{"formula": "Zn2SnSiN4", "sg": "#82", "case": "(001) plane strained biaxially by +2%", "xc": "DFT-PBEsol", "ΔE vs. the undeformed cell [meV per atom]": 5.917, "mean biaxial stress (tension positive) [GPa]": 3.963}
{"formula": "Pb2ZnSnSe4", "sg": "#166", "xc": "PET-OMat-S (machine-learned potential)", "volume [Å³ per atom]": 26.5}
{"formula": "TiAl7", "sg": "#10", "xc": "DFT-PBEsol", "bulk modulus [GPa]": 94}
{"formula": "W2RuNi", "sg": "#123", "xc": "DFT-HSE06", "remark": "without LO-TO splitting", "highest-frequency Γ mode without LO–TO splitting [cm^-1]": 250}
{"formula": "La2AgCd3", "sg": "#187", "xc": "DFT-PBEsol", "lowest ω_opt(Γ) (< 0 if imaginary) [cm^-1]": 54.74, "phonon-limited in-plane resistivity ρ_ab at 300 K [micro-ohm cm]": 69.52, "phonon-limited electrical resistivity ρ_c at 300 K [micro-ohm cm]": 41.76, "electron-phonon coupling strength λ": 0.570, "conduction-electron mean free path at 300 K [nm]": 3.505}
{"formula": "alpha-Ti3C2Al", "xc": "DFT-r2SCAN", "volume [Å³ per atom]": 12.7}
{"formula": "Sc5C3N", "sg": "#186", "xc": "MACE-MPA-0 (machine-learned potential)", "remark": "without LO-TO splitting", "highest-frequency Γ mode without LO–TO splitting [cm^-1]": 575}
{"formula": "BaMg2Zn2", "sg": "#65", "xc": "DFT-r2SCAN", "volume [Å³ per atom]": 26.0}
{"formula": "TiPtS3Se", "sg": "P3m1", "case": "+0.8% biaxial strain in the (0001) plane", "xc": "r²SCAN+D3(BJ)", "lattice parameter a [Å]": 3.551, "cell parameter along the c axis [Å]": 11.00, "mass per unit volume [g/cm^3]": 5.779, "avg. NN distance r_NN [Å]": 2.436, "shortest bond length from Pt to its first coordination sphere [Å]": 2.397, "maximum distance from Pt to its first-shell neighbors [Å]": 2.471}
{"formula": "Al5Ge", "sg": "Cmmm", "xc": "DFT-r2SCAN", "mass per unit volume [g/cm^3]": 3.545, "avg. NN distance r_NN [Å]": 2.789, "lattice parameter a [Å]": 4.094, "cell parameter along the b axis [Å]": 12.15, "cell parameter along the c axis [Å]": 3.909, "average of the 12 shortest interatomic distances from the Ge site [Å]": 2.857}
{"formula": "Ga4BP4Sb", "sg": "#160", "case": "pressure: 3 GPa", "xc": "r²SCAN+SOC", "volume [Å³ per atom]": 19.4}
{"formula": "SnHfSi2O8", "sg": "#12", "xc": "DFT-r2SCAN", "mass per unit volume [g/cm^3]": 6.663, "avg. NN distance r_NN [Å]": 1.837, "lattice parameter a [Å]": 9.033, "cell parameter along the b axis [Å]": 5.882, "cell parameter along the c axis [Å]": 4.516, "interaxial angle β in the conventional cell [degrees]": 91.34}
{"formula": "YGaTe2", "sg": "#38", "xc": "DFT-HSE06", "remark": "doubtful", "hole effective mass m_h* harmonically averaged over directions [mₑ]": 0.306}
{"formula": "Ba2GaTaO6", "sg": "#225", "xc": "BLYP", "theoretical VBM–CBM gap [eV]": 3.96}
{"formula": "In3Al4SbAs6", "sg": "#8", "xc": "DFT (LDA)", "remark": "doubtful: the gap is so narrow that the bands may be inverted", "hole effective mass m_h* harmonically averaged over directions [mₑ]": 0.289}
{"formula": "B11 TiAu", "case": "uniaxial [001] strain of +0.8%", "xc": "DFT-PBEsol", "N(E) within ~0.2 eV of E_F [states/eV per atom]": 0.521, "Fermi-surface average of v_F [10⁵ m/s]": 4.269, "ΔE vs. the undeformed cell [meV per atom]": 0.430, "uniaxial stress (tension positive) [GPa]": 1.024}